{"compound": "CrMoF₆", "space_group": "R-3", "method": "r²SCAN+U", "Nv at 300 K [cm⁻³]": 1.3e+21, "energy separation to the next valence band of the same spin [eV]": 0.01, "energy distance to the opposite-spin VBM [eV]": 0.75}